Q: What does PBE+D3(BJ) give for 3R-NbSe2 (R3m) (-4.5% biaxial strain in the (0001) plane, other dimensions held)?
A: The nearest-neighbor distance averaged over all atoms is 2.559 Å, the distance from niobium to the closest atom in its first coordination shell is 2.557 Å and the maximum first-shell bond length around niobium is 2.561 Å.

Task: estimate the GGA-PBEsol result for CuBa<sub>2</sub>O<sub>2</sub>Br (R-3m, No. 166) (on the lattice of Sr2CuO2Br).
Answer: nearest-neighbor distance averaged over all atoms 2.221 Å and average Ba-site bond length (3 nearest neighbors) 2.429 Å

Q: What does GGA-PBEsol give for In3AlP4 (R3m) (on the lattice of In3AlAs4)?
A: The nearest-neighbor distance averaged over all atoms is 2.558 Å and the average P-site bond length (4 nearest neighbors) is 2.594 Å.

Q: What does GGA-PBEsol give for Ti<sub>2</sub>LaKO<sub>6</sub> (Amm2, No. 38) (on the lattice of KLaZr2O6)?
A: The nearest-neighbor distance averaged over all atoms is 2.042 Å and the average Ti-site bond length (6 nearest neighbors) is 2.081 Å.

Task: estimate the GGA-PBEsol result for InAgCs<sub>2</sub>F<sub>6</sub> (Fm-3m, No. 225) (on the lattice of Cs2NaInF6).
Answer: nearest-neighbor distance averaged over all atoms 2.313 Å and average Ag-site bond length (6 nearest neighbors) 2.365 Å

Task: estimate the GGA-PBEsol result for Al<sub>2</sub>HgS<sub>4</sub> (Fd-3m, No. 227) (on the lattice of HgCr2S4).
Answer: nearest-neighbor distance averaged over all atoms 2.411 Å and average Al-site bond length (6 nearest neighbors) 2.403 Å

Q: What does GGA-PBEsol give for a two-dimensional crystal of GeBiSbTe4 (+2% equibiaxial in-plane strain)?
A: The nearest-neighbor distance averaged over all atoms is 2.990 Å, the height difference Δz between the highest and lowest atoms is 10.83 Å, the distance from germanium to the closest atom in its first coordination shell is 2.835 Å and the maximum first-shell bond length around germanium is 2.835 Å.

Task: estimate the GGA-PBEsol result for Ga<sub>2</sub>In<sub>5</sub>PAs<sub>6</sub> (R3m, No. 160) (+1.5% biaxial strain in the (0001) plane, other dimensions held).
Answer: nearest-neighbor distance averaged over all atoms 2.566 Å, distance from arsenic to the closest atom in its first coordination shell 2.467 Å and maximum first-shell bond length around arsenic 2.655 Å